DFT results

## amorphous In-Ga-O with In:Ga = 3:1, O atom (bonded to 2 In and 1 Ga; 3.75 Å from the defect) at interstitial H (charge -1; as H on metal; nearest metals Ga at 1.6 Å, Ga at 2.9 Å, In at 2.9 Å, In at 3.0 Å and Ga at 3.2 Å)
LAK on r²SCAN geometries results
remark: such values missed their lab check; a learned potential made the glass; usually not the lowest form at this charge
¹⁷O QCC (C_Q): 5.36 MHz

## amorphous In-Zn-O with In:Zn = 1:2, O atom (bonded to 2 In and 2 Zn; 3.12 Å from the defect) at interstitial H (charge +1; as a hydroxyl; nearest metals Zn at 2.4 Å, Zn at 2.5 Å, Zn at 2.5 Å, In at 2.6 Å and Zn at 2.6 Å)
r²SCAN results
remark: such values missed their lab check; a learned potential made the glass
¹⁷O QCC (C_Q): 1.64 MHz
asymmetry parameter of the nuclear quadrupole interaction: 0.28

## amorphous Ga-Zn-O with Ga:Zn = 1:2, O atom (bonded to 4 Zn; 2.63 Å from the defect) at an O vacancy holding two H (charge 0; as two H on metals; the missing O was bonded to 1 Ga and 3 Zn; nearest metals Ga at 1.7 Å, Zn at 2.2 Å, Zn at 2.4 Å, Zn at 2.5 Å and Zn at 3.3 Å)
r²SCAN results
remark: such values missed their lab check; a learned potential made the glass; includes a lasting rearrangement of the glass
¹⁷O QCC (C_Q): -1.32 MHz
asymmetry parameter of the nuclear quadrupole interaction: 0.81

## amorphous In-Ga-Zn-O (In:Ga:Zn = 1:4:1), O atom (bonded to 1 In, 2 Ga and 1 Zn at 1.85 to 2.24 Å), defect-free, quenched sample 3
r²SCAN results
remark: such values missed their lab check; a learned potential made the glass
¹⁷O QCC (C_Q): -2.00 MHz
asymmetry parameter of the nuclear quadrupole interaction: 0.89

## amorphous form of Ga2O3, O atom (bonded to 3 Ga; 2.71 Å from the defect) at an O vacancy with one H 3.0 Å away (charge -1; as H on metal; the missing O was bonded to 3 Ga; the metals nearest to the vacant site are Ga at 1.0 Å, Ga at 1.8 Å, Ga at 2.5 Å, Ga at 3.0 Å and Ga at 3.2 Å)
r²SCAN results
remark: such values missed their lab check; a learned potential made the glass; metals trap two of the electrons; includes a lasting rearrangement of the glass
¹⁷O QCC (C_Q): 5.85 MHz
asymmetry parameter of the nuclear quadrupole interaction: 0.39

## amorphous In-Ga-O with In:Ga = 1:5, O atom (bonded to 1 In and 2 Ga at 1.84 to 2.15 Å), defect-free, quenched sample 7
r²SCAN results
remark: such values missed their lab check; a learned potential made the glass
¹⁷O QCC (C_Q): 5.30 MHz
asymmetry parameter of the nuclear quadrupole interaction: 0.32

## amorphous In-Ga-Zn-O (In:Ga:Zn = 3:1:1), O atom (bonded to 4 In; 2.99 Å from the defect) at an O vacancy holding one H (charge +1; as H on metal; the missing O was bonded to 3 In and 1 Zn; nearest metals In at 2.1 Å, In at 2.2 Å, Zn at 2.2 Å, In at 2.4 Å and Ga at 2.9 Å)
LAK on r²SCAN geometries results
remark: such values missed their lab check; a learned potential made the glass
¹⁷O QCC (C_Q): 3.45 MHz

## amorphous In-Ga-O with In:Ga = 1:1, O atom (bonded to 3 Ga; 3.87 Å from the defect) at interstitial H (charge -1; as H on metal; nearest metals In at 1.8 Å, In at 2.1 Å, Ga at 2.7 Å, In at 3.2 Å and Ga at 3.4 Å)
LAK on r²SCAN geometries results
remark: such values missed their lab check; a learned potential made the glass; usually not the lowest form at this charge; includes a lasting rearrangement of the glass
¹⁷O QCC (C_Q): 3.42 MHz

## amorphous Ga-Zn-O with Ga:Zn = 5:1, O atom (bonded to 2 Ga and 1 Zn; 2.80 Å from the defect) at an O vacancy holding one H (charge +1; as H on metal; the missing O was bonded to 3 Ga; nearest metals Ga at 1.7 Å, Ga at 1.8 Å, Ga at 2.6 Å, Ga at 3.3 Å and Ga at 3.4 Å)
LAK on r²SCAN geometries results
remark: such values missed their lab check; a learned potential made the glass; includes a lasting rearrangement of the glass
¹⁷O QCC (C_Q): 5.35 MHz

## amorphous In-Ga-Zn-O (In:Ga:Zn = 5:1:3), O atom (bonded to 1 In, 1 Ga and 1 Zn at 1.84 to 2.11 Å), defect-free, quenched sample 5
HSE06 on r²SCAN geometries results
remark: such values missed their lab check; a learned potential made the glass
¹⁷O QCC (C_Q): 5.65 MHz

## amorphous In-Ga-Zn-O (In:Ga:Zn = 1:3:6), O atom (bonded to 1 Ga and 2 Zn; 3.22 Å from the defect) at an O vacancy holding one H (charge +1; as H on metal; the missing O was bonded to 1 Ga and 3 Zn; nearest metals Zn at 1.8 Å, Zn at 1.8 Å, Zn at 2.7 Å, Zn at 2.9 Å and Ga at 2.9 Å)
HSE06 on r²SCAN geometries results
remark: such values missed their lab check; a learned potential made the glass; includes a lasting rearrangement of the glass
¹⁷O QCC (C_Q): 4.42 MHz

## amorphous In-Ga-Zn-O (In:Ga:Zn = 2:3:1), O atom (bonded to 3 In and 1 Ga at 1.89 to 2.23 Å), defect-free, quenched sample 3
HSE06 on r²SCAN geometries results
remark: such values missed their lab check; a learned potential made the glass
¹⁷O QCC (C_Q): -2.64 MHz

## amorphous In-Ga oxide (In:Ga = 2:1), O atom (bonded to 2 In and 1 Ga; 3.46 Å from the defect) at interstitial H (charge -1; as a hydroxyl; nearest metals Ga at 2.5 Å, In at 2.5 Å, In at 2.9 Å, In at 2.9 Å and Ga at 2.9 Å)
HSE06 on r²SCAN geometries results
remark: such values missed their lab check; a learned potential made the glass; metals trap two of the electrons, and in HSE06 such forms are almost never as stable as charge +1; includes a lasting rearrangement of the glass
¹⁷O QCC (C_Q): 3.79 MHz

## amorphous Ga-Zn-O with Ga:Zn = 1:1, O atom (bonded to 2 Ga; 3.99 Å from the defect) at an O vacancy holding one H (charge -1; as H on metal; the missing O was bonded to 2 Ga and 1 Zn; nearest metals Zn at 1.7 Å, Ga at 1.7 Å, Ga at 2.1 Å, Zn at 3.4 Å and Ga at 3.5 Å)
LAK on r²SCAN geometries results
remark: such values missed their lab check; a learned potential made the glass; metals trap two of the electrons
¹⁷O QCC (C_Q): -5.54 MHz

## amorphous In-Ga-Zn-O (In:Ga:Zn = 10:1:1), O atom (bonded to 3 In and 1 Zn; 3.26 Å from the defect) at an O vacancy with one H 2.6 Å away (charge -1; as H on metal; the missing O was bonded to 3 In; the metals nearest to the vacant site are In at 1.9 Å, In at 2.2 Å, In at 2.3 Å, In at 2.9 Å and Zn at 3.2 Å)
r²SCAN results
remark: such values missed their lab check; a learned potential made the glass; it may ionize in a larger cell; metals trap two of the electrons, and in HSE06 such forms are almost never as stable as charge +1
¹⁷O QCC (C_Q): -2.05 MHz
asymmetry parameter of the nuclear quadrupole interaction: 0.22

## amorphous In-Ga-Zn-O (In:Ga:Zn = 2:1:3), O atom (bonded to 4 In; 3.93 Å from the defect) at interstitial H (charge -1; as a hydroxyl; nearest metals Zn at 2.3 Å, In at 2.5 Å, Zn at 2.6 Å, In at 2.8 Å and In at 2.8 Å)
HSE06 on r²SCAN geometries results
remark: such values missed their lab check; a learned potential made the glass; it may ionize in a larger cell; metals trap two of the electrons, and in HSE06 such forms are almost never as stable as charge +1; the sign means little, as η is near 1
¹⁷O QCC (C_Q): -2.05 MHz

## amorphous In-Zn oxide (In:Zn = 1:1), O atom (bonded to 1 In and 2 Zn at 1.87 to 2.11 Å), defect-free, quenched sample 5
r²SCAN results
remark: such values missed their lab check; a learned potential made the glass
¹⁷O QCC (C_Q): 5.14 MHz
asymmetry parameter of the nuclear quadrupole interaction: 0.56

## amorphous In-Zn oxide (In:Zn = 2:1), O atom (bonded to 2 In and 1 Zn at 2.01 to 2.15 Å), defect-free, quenched sample 6
r²SCAN results
remark: such values missed their lab check; a learned potential made the glass
¹⁷O QCC (C_Q): 5.06 MHz
asymmetry parameter of the nuclear quadrupole interaction: 0.67

## amorphous In-Ga-O with In:Ga = 1:2, O atom (bonded to 1 In and 2 Ga; 2.96 Å from the defect) at an O vacancy holding one H (charge +1; as H on metal; the missing O was bonded to 1 In and 3 Ga; nearest metals Ga at 1.9 Å, Ga at 1.9 Å, Ga at 2.2 Å, In at 2.3 Å and Ga at 3.4 Å)
HSE06 on r²SCAN geometries results
remark: such values missed their lab check; a learned potential made the glass; the sign means little, as η is near 1
¹⁷O QCC (C_Q): 4.73 MHz

## low-density a-InGaZnO4 (ρ = 4.75 g/cm³), O atom (bonded to 3 In; 3.38 Å from the defect) at an O vacancy with one H 3.0 Å away (charge -1; as H on metal; the missing O was bonded to 2 In and 1 Zn; the metals nearest to the vacant site are In at 1.4 Å, In at 2.4 Å, Zn at 2.6 Å, Ga at 3.1 Å and In at 3.7 Å)
LAK on r²SCAN geometries results
remark: such values missed their lab check; a learned potential made the glass; metals trap two of the electrons, and in HSE06 such forms are almost never as stable as charge +1
¹⁷O QCC (C_Q): 5.27 MHz

## amorphous Ga-Zn-O with Ga:Zn = 2:1, O atom (bonded to 2 Ga and 1 Zn; 3.65 Å from the defect) at interstitial H (charge -1; as a hydroxyl; nearest metals Zn at 2.3 Å, Ga at 2.4 Å, Ga at 2.5 Å, Ga at 2.7 Å and Ga at 2.8 Å)
HSE06 on r²SCAN geometries results
remark: such values missed their lab check; a learned potential made the glass; metals trap two of the electrons; includes a lasting rearrangement of the glass
¹⁷O QCC (C_Q): 5.58 MHz

## amorphous In-Ga-Zn oxide (In:Ga:Zn = 3:1:2), O atom (bonded to 2 In and 1 Ga; 3.39 Å from the defect) at an O vacancy with one H 2.0 Å away (charge -1; as H on metal; the missing O was bonded to 3 In; the metals nearest to the vacant site are In at 1.7 Å, In at 1.7 Å, In at 2.2 Å, Ga at 3.6 Å and Ga at 3.6 Å)
LAK on r²SCAN geometries results
remark: such values missed their lab check; a learned potential made the glass; metals trap two of the electrons, and in HSE06 such forms are almost never as stable as charge +1
¹⁷O QCC (C_Q): 5.29 MHz

## amorphous In-Zn-O with In:Zn = 5:1, O atom (bonded to 2 In and 2 Zn; 2.66 Å from the defect) at interstitial H (charge -1; as H on metal; nearest metals In at 1.9 Å, In at 2.0 Å, In at 2.9 Å, Zn at 3.1 Å and Zn at 3.4 Å)
r²SCAN results
remark: such values missed their lab check; a learned potential made the glass; usually not the lowest form at this charge
¹⁷O QCC (C_Q): -1.88 MHz
asymmetry parameter of the nuclear quadrupole interaction: 0.70

## amorphous In-Ga-Zn-O (In:Ga:Zn = 1:2:1), O atom (bonded to 2 Ga and 1 Zn at 1.88 to 2.03 Å), defect-free, quenched sample 5
r²SCAN results
remark: such values missed their lab check; a learned potential made the glass
¹⁷O QCC (C_Q): 3.89 MHz
asymmetry parameter of the nuclear quadrupole interaction: 0.26

## amorphous In-Ga-Zn-O (In:Ga:Zn = 4:1:1), O atom (bonded to 2 In and 1 Ga at 1.80 to 2.31 Å), defect-free, quenched sample 6
HSE06 on r²SCAN geometries results
remark: such values missed their lab check; a learned potential made the glass
¹⁷O QCC (C_Q): 2.17 MHz

## amorphous In-Zn-O with In:Zn = 1:3, O atom (bonded to 4 Zn; 3.54 Å from the defect) at an O vacancy with one H 2.5 Å away (charge -1; as H on metal; the missing O was bonded to 1 In and 3 Zn; the metals nearest to the vacant site are Zn at 1.5 Å, Zn at 1.7 Å, In at 2.1 Å, Zn at 2.1 Å and Zn at 3.1 Å)
r²SCAN results
remark: such values missed their lab check; a learned potential made the glass; it may ionize in a larger cell; metals trap two of the electrons, and in HSE06 such forms are almost never as stable as charge +1
¹⁷O QCC (C_Q): 1.83 MHz
asymmetry parameter of the nuclear quadrupole interaction: 0.48

## amorphous In-Ga-Zn-O (In:Ga:Zn = 5:1:6), O atom (bonded to 1 Ga and 2 Zn; 2.93 Å from the defect) at interstitial H (charge -1; as a hydroxyl; nearest metals In at 2.7 Å, Zn at 2.7 Å, Ga at 2.8 Å, Zn at 2.8 Å and Zn at 3.3 Å)
r²SCAN results
remark: such values missed their lab check; a learned potential made the glass; it may ionize in a larger cell; metals trap two of the electrons, and in HSE06 such forms are almost never as stable as charge +1
¹⁷O QCC (C_Q): 5.22 MHz
asymmetry parameter of the nuclear quadrupole interaction: 0.78

## amorphous In-Ga-Zn-O (In:Ga:Zn = 1:1:4), O atom (bonded to 1 In and 2 Zn; 2.72 Å from the defect) at interstitial H (charge +1; as a hydroxyl; nearest metals Zn at 2.4 Å, Ga at 2.4 Å, Zn at 2.6 Å, In at 2.7 Å and Ga at 3.3 Å)
LAK on r²SCAN geometries results
remark: such values missed their lab check; a learned potential made the glass; includes a lasting rearrangement of the glass
¹⁷O QCC (C_Q): 3.40 MHz

## amorphous Ga-Zn-O with Ga:Zn = 1:5, O atom (bonded to 4 Zn; 3.75 Å from the defect) at interstitial H (charge -1; as a hydroxyl; nearest metals Ga at 2.4 Å, Zn at 2.4 Å, Zn at 2.8 Å, Zn at 3.0 Å and Zn at 3.1 Å)
r²SCAN results
remark: such values missed their lab check; a learned potential made the glass; metals trap two of the electrons, and in HSE06 such forms are almost never as stable as charge +1; includes a lasting rearrangement of the glass
¹⁷O QCC (C_Q): 1.49 MHz
asymmetry parameter of the nuclear quadrupole interaction: 0.21

## amorphous In-Ga-Zn-O (In:Ga:Zn = 1:1:2), O atom (bonded to 1 In, 1 Ga and 1 Zn; 3.75 Å from the defect) at interstitial H (charge -1; as H on metal; nearest metals Ga at 1.7 Å, Zn at 1.8 Å, Zn at 2.3 Å, Ga at 2.4 Å and Ga at 3.5 Å)
HSE06 on r²SCAN geometries results
remark: such values missed their lab check; a learned potential made the glass; usually not the lowest form at this charge
¹⁷O QCC (C_Q): 4.93 MHz

## amorphous In-Ga-Zn-O (In:Ga:Zn = 2:1:1), O atom (bonded to 4 In at 2.14 to 2.21 Å), defect-free, quenched sample 8
r²SCAN results
remark: such values missed their lab check; a learned potential made the glass
¹⁷O QCC (C_Q): 1.29 MHz
asymmetry parameter of the nuclear quadrupole interaction: 0.67

## amorphous In-Ga-Zn oxide (In:Ga:Zn = 3:2:1), O atom (neighbours Ga at 1.81 Å (which has 4 O), Ga at 1.87 Å (4 O), Ga at 1.99 Å (5 O); 3.29 Å from the defect) at an O vacancy holding one H (charge +1; as H on metal; the missing O was bonded to 2 In and 1 Ga; nearest metals In at 1.9 Å, In at 2.1 Å, Ga at 2.7 Å, Ga at 3.1 Å and Ga at 3.4 Å)
LAK on r²SCAN geometries results
remark: such values missed their lab check; a learned potential made the glass
¹⁷O QCC (C_Q): 4.85 MHz
asymmetry parameter of the nuclear quadrupole interaction: 0.42